{"compound": "V_S–2H complex near the a-Al2O3/monolayer MoS2 interface", "system": "located in the single layer of MoS2, 1.5 Å off interface #1", "method": "r2SCAN+rVV10", "remark": "one site in one model; the same calculation in HSE06 missed its lab check", "(+2/+1) charge transition level above the VBM of monolayer MoS2 [eV]": 0.54, "(+1/0) charge transition level above the VBM of monolayer MoS2 [eV]": 1.01}